Calculated properties

## rhombohedral Bi2Se3, Pb_Bi
DFT-HSE06 results
nearest-neighbour Pb–Se distance, charge state +1: 2.88 Å
Pb dopant offset from the lattice site at q = +1: 0.14 Å
nearest-neighbour Pb–Se distance, charge state -1: 2.96 Å
Pb dopant offset from the lattice site at q = -1: 0.07 Å